First-principles data

| Crystal | Space group | Case | Functional | Remark | Result |
|---|---|---|---|---|---|
| Zr3ScCo8Al4 | Pm-3m | - | HSE12s | - | magnetic moment 0.66 Bohr magnetons per atom |
| monoclinic TiCrP8 | C2, #5 | - | DFT (PBEsol) | - | magnetic moment 0.03 Bohr magnetons per atom |
| orthorhombic HfPtSi2 | Pmn21, #31 | (010) surface, 5.7 Å slab | PET-OMat-S (machine-learned potential) | - | surface formation energy 1.43 J m-2 |
| Sn2Pt2S3Se5 | P3m1 | - | rVV10 | - | cell parameter a 3.806 Å; c 22.08 Å |
| tetragonal MgScZr2 | P4mm, #99 | (110) surface, 6.7 Å slab | DFT (PBEsol) | - | density of states within about 0.2 eV of the Fermi energy 1.479 states/eV per atom |
| tetragonal MnNi14As | P4/mmm, #123 | neutral vacant Ni site (Va_Ni) (site 5 of 5), 32-atom host supercell | DFT (r2SCAN) | - | average outward movement of the atoms coordinating the defect site -0.027 Å; maximum host-atom displacement Δr_max 0.096 Å |
| RbKCd2As2 | P-3m1 | (11-20) surface, 11.3 Å film | hybrid DFT (HSE06) | - | computed energy gap 1.11 eV |
| monoclinic LiMgFeO3 | C2, #5 | - | vdW-DF-cx | - | largest on-site spin moment 3.857 μB |
| trigonal Zr2Ni12Si7 | P-3, #147 | Ga-for-Si substitution (Ga_Si) (6-fold site), substitution level 1/14 | DFT (PBEsol) | - | energy of substitution 0.41 eV |
| Pd4P | I41/a | (110) surface, 3.6 Å film | DFT (PBEsol) | - | E_vac − EF 4.82 eV |
| tetragonal AuGeP2 | I-42d, #122 | - | hybrid DFT (HSE06) | - | computed energy gap 0.00 eV |
| tetragonal HfWAg | P4/nmm, #129 | - | HISS | - | density of states within about 0.4 eV of the Fermi energy 0.328 states/eV per atom |
| CaYAgAl | F-43m | (110) surface, 7.7 Å film | EV93 | - | E_vac − EF 3.07 eV |
| tetragonal RhPt2Zn | I4/mmm, #139 | (100) surface, 7.7 Å slab | HSEsol | doubtful | E_vac − EF 5.22 eV |
| Ti2Pt2S3Se5 | Pm | - | r²SCAN+SOC | doubtful: the average over energy may be far from the value at the Fermi level itself, and can even change the other way | density of states within about 0.4 eV of the Fermi energy 0.217 states/eV per atom |
| rhombohedral HfZrTi3N5 | R3m, #160 | neutral Ti on the Hf site (Ti_Hf), 40-atom supercell, referenced to the pure elements | DFT (PBEsol) | - | E_form -0.11 eV |
| monoclinic Cu2AlS3 | Cm, #8 | - | DFT (r2SCAN) | - | cell parameter a 6.466 Å; lattice parameter b 11.15 Å; c 3.651 Å; ρ 3.825 g/cc; average nearest-neighbor distance 2.256 Å; mean bond length at the Al site for 4-fold coordination 2.267 Å |
| hexagonal WSnS2Se2 | P-6m2, #187 | - | r²SCAN+D3(BJ) | - | density of states within about 0.4 eV of the Fermi energy 0.278 states/eV per atom |
| CaRu2BGe2 | P4/mmm | neutral Ca-on-Ru antisite, 24-atom cell, from the pure elements | DFT (PBEsol) | - | E_form 2.63 eV |
| hexagonal SrPt6Ga4 | P-6m2, #187 | Pb-for-Ga substitution (Pb_Ga) (9-fold site), substitution level 1/12 | vdW-DF-cx | - | density of states within about 0.4 eV of the Fermi energy 0.379 states/eV per atom |
| monoclinic Ag2ZnSiO4 | Pc, #7 | Rh-for-Zn substitution (Rh_Zn), substitution level 1/4 | MACE-MPA-0 (machine-learned potential) | - | energy of substitution 3.70 eV |
| tetragonal silicon | P43212, #96 | - | DFT (PBEsol) | - | median optical excitation energy 2.730 eV |
| tetragonal VPt2Si3 | P-4m2, #115 | - | DFT (PBEsol) | - | density of states within about 0.4 eV of the Fermi energy 0.600 states/eV per atom; spin polarisation near the Fermi level 53.54 %; largest on-site spin moment 0.705 μB |
| HfZrTi2S8 | P-1 | - | rVV10 | doubtful: the gap is so narrow that the bands may be inverted | electron band mass 0.60 m₀ |